DFT results

MACE-MPA-0 (machine-learned potential) gives CdZnGeO4 (space group Imma) (remark: without LO-TO splitting) a highest phonon wavenumber at q = 0 (without LO–TO splitting) of 574 cm^-1.